Simulation summary

RPBE on r2SCAN geometries run on hexagonal palladium silicide [#189], interstitial molybdenum (Mo_i) diffusion (remark: not checked against measurements; a lower, disordered structure isn't counted; the whole cell distorts, so it may depend on the cell's size) finished: activation energy for migration within the (001) plane = 1.83 eV, formation energy of the highest transition state for Mo migration, referenced to bulk Mo = 3.88 eV
PBEsol on rescaled r2SCAN geometries run on tetragonal titanium trialuminide [#139], cleavage along the (100) plane, D0₂₂, cut across a 1.91 Å interlayer gap, an Ti-Al layer exposed on each side (remark: not checked against measurements; may be of another magnetic state) finished: relaxed work of separation W_sep in the 1×1 surface cell (both surfaces combined) = 3.98 J m-2, ideal work of separation W_sep to create two unrelaxed surfaces = 4.00 J m-2, σ_max of the rigid traction–separation curve (estimated at the r²SCAN peak position) = 24.6 GPa
LAK on r2SCAN geometries run on a-In-Zn-O (cation ratio In:Zn = 1:5), In atom (bonded to 5 O; 2.20 Å from the defect) at an O vacancy (charge +2; the missing O was bonded to 2 In and 2 Zn; nearest metals In at 2.2 Å, Zn at 2.2 Å, In at 2.4 Å, Zn at 2.5 Å and Zn at 3.2 Å) (remark: such values missed their lab check, which had only other elements; a learned potential made the glass; the structure isn't a minimum in HSE06; the sign means little, as η is near 1) finished: indium-115 quadrupolar coupling C_Q = -217 MHz
DFT (r2SCAN) run on interstitial Cl in amorphous In-Ga-Zn oxide (In:Ga:Zn = 4:2:3) (remark: a learned potential made the glass; not checked against measurements; a lower hop is often missed; one hop doesn't show how mobile it is) finished: site-to-site standard deviation of the lowest single-hop migration barrier of Cl in charge state -1 = 0.33 eV
HSE06 band edges on the r2SCAN+rVV10 line-up run on a shorted capacitor of polar (Pca21) Hf0.5Zr0.5O2 (001) between Mo(110) electrodes, 8 cation planes thick, ordered alloy, bcc Mo strained to fit the film, single domain, polarization counted from cubic fluorite, with Ge in place of all the outermost cations at its top interface, polarized toward the top interface (remark: this method missed its lab check; an interface reacted) finished: electron barrier height for polarization directed away from the interface = 1.95 eV, electron barrier height for polarization directed toward the interface = 1.46 eV, depth of the valence-band maximum below the electrode Fermi level (P away from the interface) = 3.79 eV, Schottky barrier for holes ΦBp (P toward the contact) = 4.27 eV
DFT (r2SCAN) run on β-silicon nitride, oxygen on the nitrogen site paired with boron on the silicon site (O_N–B_Si), N site, CN = 3 (Si), d_avg = 1.73 Å, M = 0 μB (q = 0), 1 μB (q = -1) (remark: one charge is never the lowest (negative U)) finished: mass-weighted structural difference ΔQ = (Σ mi ΔR_i²)^½ between charge states 0 and -1 = 1.38 amu^½ Å, largest single-atom relaxation between charge states 0 and -1 = 0.35 Å
DFT (r2SCAN) run on diffusion of the Si vacancy along the coincidence interface of tetragonal MoSi2(110) with bcc Ta(110), matched at 3:7 surface cells, rotated by 24.7°, Ta strained by 1.4% and -3.1% (remark: this method missed its lab check; an idealized interface) finished: migration barrier in the easiest direction minus the bulk's, plus the segregation energy = -0.02 eV
HSE06-D3(BJ)//r2SCAN+rVV10 run on hydroxylated α-Al2O3(0001) (15.3 bridging OH nm⁻²), reaction O-H* + B(NMe2)3 → O-B(NMe2)2* + HNMe2 (first ligand exchange), computational cell spanning 1.37 nm^2 (remark: r2SCAN+rVV10 missed its lab check on barriers) finished: energy barrier relative to the adsorbed reactants = 2.01 eV, transition-state energy relative to the separated reactants = 1.15 eV, reverse activation energy relative to the adsorbed products = 1.40 eV, overall barrier Eb (biggest climb from any state to a downstream state, up to and including desorption) = 2.01 eV